1. Cu6Zn5Ga in Cmmm: r2SCAN number of electrons in occupied 4p states per Ga atom 3.3, normalized first moment of the occupied Ga 4p projected density of states about E_F -4.10 eV
2. rhombohedral Au9BaBi2 in R-3m: r2SCAN number of electrons in occupied 6p states per Bi atom 3.3, normalized first moment of the occupied Bi 6p projected density of states about E_F -3.04 eV
3. ScCoSb in F-43m: r2SCAN unscreened plasma frequency 3.05 eV, root-mean-square Fermi velocity 2.56 ×10⁵ m/s, electrical resistivity times electron MFP 14.9 ×10⁻¹⁶ Ω m²
4. monoclinic KS2V in C2/c: r²SCAN+rVV10 magnetic moment per atom 0.0 μB/atom
5. trigonal Mg2Pd3Sn in P-3m1: r2SCAN B_0 119 GPa
6. tetragonal AgGeInO4 in I-4: r2SCAN number of electrons in occupied 4d states per Ag atom 9.9, Ag 4d-band center vs. VBM (occupied states) -1.29 eV, number of electrons in occupied 5s states per In atom 0.5, In 5s-band center vs. VBM (occupied states) -5.77 eV, number of electrons in occupied 5p states per In atom 0.7, In 5p-band center vs. VBM (occupied states) -3.86 eV
7. tetragonal Ga4PdRh3Y2 in P-4m2: r2SCAN optical absorption per unit volume of a small spherical particle in water between 400 and 700 nm 21 μm²/μm³, optical absorption per unit volume of a small spherical particle in water between 700 and 1350 nm 5.3 μm²/μm³
8. trigonal NaCmF4 in P3: r2SCAN number of electrons in occupied 6d states per curium atom 0.9, centre of the filled Cm 6d band with respect to the valence band maximum -4.08 eV, number of electrons in occupied 5f states per curium atom 7.1, centre of the filled Cm 5f band with respect to the valence band maximum -0.19 eV, number of electrons in occupied 2p states per F atom 5.6, F 2p-band center vs. VBM (occupied states) -3.25 eV